r2SCAN meta-GGA gives a Pd<sub>4</sub>AuB(31-1) slab (space group C2/m, monoclinic) a surface energy σ of 1.5 J/m2.